Computed values

[r2SCAN+rVV10] CoPt2Al4 [R-3m, #166], neutral Pt-site vacancy (V_{Pt}), 28-site supercell, all Δμ = 0 relative to the elemental phases: formation energy E_f = 3.73 eV
[DFT (PBEsol)] Ti2TaNbC4 [I4/mmm, #139], neutral C-site vacancy (V_{C}) (next to 1 Nb, 1 Ta and 4 Ti), 32-site supercell, all Δμ = 0 relative to the elemental phases: formation energy E_f = 0.63 eV
[DFT (PBEsol)] CsAgZrF6 [P312, #149], neutral F-site vacancy (V_{F}), 54-site supercell, all Δμ = 0 relative to the elemental phases: formation energy E_f = 5.13 eV
[PET-MAD-S 1.6 (machine-learned potential)] BaIrRhP2 [I-4m2, #119], neutral Ir-site vacancy (V_{Ir}), 25-site supercell, all Δμ = 0 relative to the elemental phases: formation energy E_f = 1.77 eV
[DFT (r2SCAN)] Cu2MnGeS4 [Pmn21], neutral H interstitial, 32-atom cell, from the pure elements: formation energy E_f = 0.94 eV
[MACE-MPA-0 (machine-learned potential)] HfTi2SiO8 [Cmm2, #35], neutral Hf-on-Ti antisite defect (Hf_{Ti}) (site 1 of 2), 48-site supercell, all Δμ = 0 relative to the elemental phases: formation energy E_f = -1.40 eV
[DFT (r2SCAN)] ordered Ge0.6Si0.4 [I41/amd, #141], neutral H interstitial (H_{i}), 30-atom supercell, Si-rich conditions: formation energy E_f = 1.69 eV
[r2SCAN+SOC] Ta7Ir [Pm-3, #200], neutral Ir-site vacancy (V_{Ir}), 32-atom supercell, Ta-rich conditions: formation energy E_f = 4.07 eV
[hybrid DFT (HSE06)] Ba2Ag4Sn3Ge [P-4m2, #115], neutral Ag-on-Sn antisite defect (Ag_{Sn}) (4-fold site), 30-site supercell, all Δμ = 0 relative to the elemental phases (remark: doubtful: it includes the strain energy of another functional's geometry): formation energy E_f = 0.47 eV
[PET-OMat-S (machine-learned potential)] CdHg2S3 [I-4m2, #119], neutral Cd-site vacancy (V_{Cd}), 30-site supercell, all Δμ = 0 relative to the elemental phases: formation energy E_f = 3.49 eV
[DFT (r2SCAN)] PbZnTe2, neutral Pb-site vacancy (V_{Pb}) in a sheet, 36-site supercell, all Δμ = 0 relative to the elemental phases: formation energy E_f = 2.59 eV
[PET-OMAD-S (machine-learned potential)] TaNbW2Se8 [P3m1, #156], neutral Se-site vacancy (V_{Se}) (site 2 of 8), 36-site supercell, all Δμ = 0 relative to the elemental phases (remark: doubtful: it includes the strain energy of another functional's geometry): formation energy E_f = 3.57 eV